DFT results

We ran B3LYP-D4/C-PCM with no outer waters on the aqueous species As(H2SiO4)(OH)2⁻ (trigonal pyramidal, singlet, ligand bound by 1 O, protonated at O ×2; ligand, in any protonation state: silicate) and found that its distance between arsenic and the coordinating oxygen of the ligand is 1.805 angstrom, its shortest As–O(hydroxide) distance is 1.798 angstrom and its longest As–O(hydroxide) bond length is 1.843 angstrom.